First-principles data

We ran HISS on Fe₇Co (R3̄m, rhombohedral) and found that its density of states within about 0.2 eV of the Fermi level is 0.226 states/eV per atom, its spin polarisation near the Fermi level is -3.86 % and its largest spin moment on one atom is 3.391 μB.

When Ni₂AgCuIn₂ (P3m1, trigonal) (-1% (112̄0) biaxial strain) is calculated with DFT (r2SCAN), the density of states within about 0.2 eV of the Fermi level is 0.450 states/eV per atom, the energy relative to the unstrained cell is 1.573 meV/atom and the mean in-plane stress, positive in tension is -1.872 GPa.

When CsVTe2 (C2/c) is calculated with DFT (LDA), the net moment is 0.50 μB per atom.

When Zn3S2Se (I-4m2) (-1.5% biaxial strain in the (100) plane, other dimensions held) is calculated with DFT (r2SCAN), the mean distance to the nearest neighbour is 2.334 Å, the shortest distance from Se to its first shell of neighbours is 2.406 Å and the longest distance from Se to its first shell of neighbours is 2.409 Å.

When 2H-GaCuO₂ (P6₃/mmc, hexagonal) is calculated with MS0, the energy of formation is -1.43 eV per atom.

We ran hybrid DFT (HSE06) on LiHClBr (Cm, monoclinic) and found that its theoretical band gap is 6.23 eV.

We ran MN15-L on HfWN (P31m) and found that its density of states within about 0.2 eV of the Fermi level is 0.277 states/eV per atom.

We ran DFT-PBEsol on GaAlS₂Se (Cm, monoclinic) (+0.5% (100) biaxial strain) and found that its theoretical smallest direct gap is 1.896 eV.